Calculated properties

Compound  System  Theory  Remark  ⟨dNN⟩ around Si [angstrom]  Minimum nearest-neighbour distance of Si [angstrom]  Largest first-shell Si–neighbor separation [angstrom]  off-site displacement of the silicon atom [angstrom]  Average first-shell distance around the replaced atom in the undoped lattice [angstrom]
InN (P63mc) with Si on 6.25% of the In sites (2.0×10²¹ cm⁻³)  periodic array of neutral dopants, at the undoped r2SCAN lattice, site symmetry 3m  r2SCAN meta-GGA  not checked against measurements  1.825  1.802  1.833  0.03  2.163